Computed values

zinc blende SiGe in F-43m, B atom occupying a Ge lattice site adjacent to a Si vacancy, ordered alloy, charge state +1
functional: r2SCAN
remark: such values missed their lab check; one k-point can split like atoms by about 0.3 eV; the frozen core may make Si's shifts 10 to 20% too large
initial-state contribution to the Si 2p XPS binding-energy shift from the pristine crystal, averaged over 3 atoms 2.6 Å from the defect centre: 0.07 eV
initial-state contribution to the Si 2p XPS binding-energy shift from the pristine crystal, averaged over 6 atoms 4.1 Å from the defect centre: 0.24 eV